DFT results

Compound  Space group  System  measured  Method  Remark  Result
ZnSn0.375Si0.625As2  I-42d  configurationally random alloy  -  r2SCAN+rVV10  -  cell volume per atom 22.6 Å³/atom
double perovskite Ba2CaTeO6  -  V_O  -  hybrid DFT (HSE06)  further charges may be stable  charge-state transition level (+2/+1) referenced to the VBM 2.22 eV; charge-state transition level (+2/+1) under the CBM 3.00 eV; charge-state transition level (+1/0) referenced to the VBM 2.32 eV; donor ionization energy (+1/0) 2.90 eV
Ba3SbBO3  P63/mmc  neutral Ba vacancy, site 4f at 1/3 2/3 0.61, Ba-rich  -  r2SCAN+rVV10  -  E_f (unrelaxed) 5.89 eV; change in total magnetic moment 2 μB
zinc-blende cobalt mononitride  -  (1 1 0) face, outermost layer CoN, subsurface CoN  -  DFT (r2SCAN)  -  m_loc of the uppermost Co sites 0.61 μB
CsMn2V2O7Cl  Pma2  (1 0 0) face, outermost layer a half layer of Mn2Cl, subsurface O, from the bulk band edges  -  r2SCAN+U  -  electron affinity χ 3.25 eV
InGaZnO4 (IGZO)  P2/m  Hf_In–Al_Ga, atomically ordered alloy  -  DFT (r2SCAN)  -  binding energy for Al_Ga^{0} + Hf_In^{+1} → (Al_Ga–Hf_In)^{+1} (energy cost of separating the pair) 0.06 eV
HgCd2Se3  Cc  N on Se's site, site 4a at 0.37 0.25 0.63  -  hybrid DFT (HSE06)  further charges may be stable  charge-state transition level (+2/-1) referenced to the VBM 0.11 eV; charge-state transition level (+2/-1) under the CBM 0.82 eV
BiSbTe3  R3m  interstitial Sb, in the growth that favours it most  -  r2SCAN+rVV10 with HSE06 band edges  further charges may be stable  formation energy (charge +3, Fermi level at VBM) 0.34 eV; formation energy (charge -1, Fermi level at VBM) 2.81 eV
Mg3SeS2  Immm  (010) surface, ending in Mg3SeS2 over Mg3SeS2  -  DFT (r2SCAN)  -  γ_surf 0.45 J m⁻²
CuZn2AlSe4  I-42m  (0 0 1) face, outermost layer a half layer of Zn, subsurface 2 Se, from the bulk band edges  -  hybrid DFT (HSE06)  -  IP 5.66 eV
SiSe2 (silicon diselenide)  I4/mcm  B_Si  -  r2SCAN+rVV10 with HSE06 band edges  -  ZPL of the conduction-band-to-defect transition (initial charge state 0) 1.56 eV; relaxation energy for electron capture in charge state 0 0.13 eV; E_em (radiative e⁻ capture, initial charge 0) 1.42 eV; photoluminescence linewidth at 300 K for recombination of a conduction-band electron with the defect in charge state 0 0.20 eV
BiCuPdS3  P212121  (010) surface, ending in BiCuPdS3 over BiCuPdS3, pattern: 1 of 2 that end so  -  DFT (r2SCAN)  -  theoretical band gap at the surface 0.55 eV
diamond-cubic germanium  -  interstitial Zn (Zn_i) diffusion, neutral charge state  -  hybrid DFT (HSE06)  At the lowest form or the saddle a carrier is only weakly bound, and spreads over much of the supercell  migration barrier in all three dimensions 0.82 eV
CaRu2O6  P-31m  (10-11) surface, ending in O over O and Ru, from the bulk band edges  -  hybrid DFT (HSE06)  -  IP 7.21 eV
NdBi2O4Br  P4/mmm  Bi vacancy  -  r2SCAN with HSE06 band edges  -  ZPL of the conduction-band-to-defect transition (initial charge state +1) 1.20 eV; relaxation energy for electron capture in charge state +1 1.36 eV; ⟨ħω⟩ (e⁻ capture, initial q = +1) 86 meV; classical barrier for nonradiative electron capture in the +1 charge state 0.00 eV
Cd2SeS  P3m1  Nd_Cd, Wyckoff site 1a, x = 0, y = 0, z = 0  -  r2SCAN+rVV10 with HSE06 band edges  4f levels left out  charge-state transition level (+1/0) referenced to the VBM 1.71 eV; donor ionization energy (+1/0) 0.02 eV
4H-silicon carbide  -  V_Si–O_C  -  DFT (r2SCAN)  -  charge-state transition level (+1/0) referenced to the VBM 0.61 eV; acceptor ionization energy (0/-1) 1.62 eV; charge-state transition level (-1/-2) referenced to the VBM 1.98 eV
SrCa2Se3  P-3m1  V_Ca  -  r2SCAN+rVV10 with HSE06 band edges  -  ZPL of the conduction-band-to-defect transition (initial charge state -1) 2.10 eV; relaxation energy for electron capture in charge state -1 0.42 eV; ⟨ħω⟩ (e⁻ capture, initial q = -1) 22 meV; Huang–Rhys factor S (lower bound, electron capture, q = -1) 19.3; classical barrier for nonradiative electron capture in the -1 charge state 1.66 eV; E_em (radiative e⁻ capture, initial charge -1) 1.68 eV
Zn2VN3  Cmc21  Mo on V's site, in equilibrium with the phases into which the crystal would decompose  -  r2SCAN with HSE06 band edges  further charges may be stable  formation energy (charge +1, Fermi level at VBM) -1.40 eV
RbAu  Pm-3m  (110) surface, ending in RbAu over RbAu  -  DFT (r2SCAN)  -  displacement of surface rubidium atoms away from the middle of the slab 0.01 Å; displacement of surface gold atoms away from the middle of the slab -0.11 Å
epsilon-Ag3Sn  -  dilute Sb dopant  -  DFT (r2SCAN)  it replaces Sn; with a chemical potential of 0.0 eV for the replaced atom  solution energy relative to the elemental solute 0.10 eV
MoCoB  Pnma  (0 0 1) face, outermost layer Co, subsurface B  -  DFT (r2SCAN)  -  work function Φ 4.63 eV
NbPd3Zn2  P4/mmm  (100) surface, ending in half a plane of NbZn2 over 3 Pd  -  DFT (r2SCAN)  -  displacement of surface niobium atoms away from the middle of the slab -0.19 Å; displacement of surface zinc atoms away from the middle of the slab -0.07 Å
Cd2GeSiAs4  I-4  Ge on Cd's site, site 2a at 0 0 0, in the growth that favours it most  -  r2SCAN+rVV10 with HSE06 band edges  -  formation energy (charge +2, Fermi level at VBM) 0.23 eV; formation energy (charge +1, Fermi level at VBM) 0.71 eV; formation energy (charge 0, Fermi level at VBM) 1.42 eV; formation energy (charge -1, Fermi level at VBM) 3.11 eV
Ca2NiWO6  P2_1/c  (0 1 0) face, outermost layer O, subsurface O, from the bulk band edges  -  hybrid DFT (HSE06)  -  electron affinity χ 3.20 eV
MoO3-II  P21/m  (001) surface, ending in O over Mo, from the bulk band edges  MoO3 (Pnma): electron affinity 6.4 eV  r2SCAN+rVV10  -  electron affinity χ 6.56 eV
LaLuO3  Pnma  La and Lu on each other's sites, charge: 0  -  DFT (r2SCAN)  -  site-exchange energy for two neighboring atoms 1.68 eV
rock-salt magnesium oxide  -  V_Mg–Li_Mg  -  PBE0  -  binding energy for Li_Mg^{0} + V_Mg^{0} → (Li_Mg–V_Mg)^{0} (energy cost of separating the pair) 1.25 eV; binding energy for Li_Mg^{-1} + V_Mg^{0} → (Li_Mg–V_Mg)^{-1} (energy cost of separating the pair) 0.35 eV; binding energy for Li_Mg^{-1} + V_Mg^{-1} → (Li_Mg–V_Mg)^{-2} (energy cost of separating the pair) -0.24 eV; binding energy for Li_Mg^{-1} + V_Mg^{-2} → (Li_Mg–V_Mg)^{-3} (energy cost of separating the pair) -0.92 eV
SrCaMo2O8  I-4m2  (1 1 0) face, outermost layer 2 O, subsurface CaMo and, on the other side, outermost layer 2 O, subsurface SrMo  -  DFT (r2SCAN)  -  average surface energy 0.54 J m⁻²; occupied surface-state energy relative to the VBM 0.44 eV; mean tensile surface stress averaged over in-plane directions 0.9 N/m
inverse spinel zinc orthostannate  Imma  V_O, 8h position, fractional coordinates 0, 0.02, 0.23  -  r2SCAN with HSE06 band edges  further charges may be stable  charge-state transition level (+2/+1) referenced to the VBM 1.94 eV; charge-state transition level (+2/+1) under the CBM 0.88 eV; charge-state transition level (+1/0) referenced to the VBM 2.05 eV; donor ionization energy (+1/0) 0.76 eV
GeSeS  I-42d  configurationally random alloy  -  hybrid DFT (HSE06)  -  theoretical E_gap with SO coupling 2.71 eV; theoretical smallest direct band-gap energy E_g,dir 3.06 eV; theoretical band-gap bowing 0.93 eV
alpha-alumina  -  Ti_Al  -  r2SCAN with HSE06 band edges  -  zero-phonon energy for hole capture at a centre of charge 0 4.48 eV; structural relaxation energy after a defect of charge 0 captures a hole 1.17 eV; mean energy of the phonons coupled to hole capture by a centre of charge 0 90 meV; S (Huang–Rhys, lower bound) for h⁺ capture at q = 0 13.0; classical barrier ΔE_b for non-radiative hole capture in the 0 charge state 2.33 eV; luminescence peak if a centre of charge 0 captures a hole radiatively 3.31 eV